DFT results

* a-Si₃N₄ surface model with 4.3 NH₂ sites and 4.3 NH sites per nm², etch step (*N)2Si(OH)2 + H2O(g) → (*N)Si(OH)3 + *NH (H2O breaking the Si-N back bond; once the site has reacted with 1 H2O), at the Si atom initially bonded to two O (1.65, 1.66 Å) and two N (1.74, 1.74 Å), 1.74 Å bond cleaved, 1.16 nm² surface cell: r²SCAN+rVV10 (remark: one patch of a glass that a learned potential made; one site of one small amorphous model; the surface is metastable, as it has a lower form) highest occupied level of the slab (before the step, relative to vacuum) -4.54 eV, lowest unoccupied level of the slab (before the step, relative to vacuum) -0.81 eV
* Si(111), with one H on each top Si atom, etch step (*Si)SiBr3 + HF(g) → *SiH + SiBr3F(g) (HF breaking the last Si-Si back bond), 1.15 nm² cell: r²SCAN+rVV10 (remark: its k-points omit Γ, so the gap may be too wide) highest occupied level of the slab (before the step, relative to vacuum) -5.34 eV, lowest unoccupied level of the slab (before the step, relative to vacuum) -3.91 eV, highest occupied level of the slab (after the step, with any gaseous product gone, relative to vacuum) -5.05 eV, lowest unoccupied level of the slab (after the step, with any gaseous product gone, relative to vacuum) -3.62 eV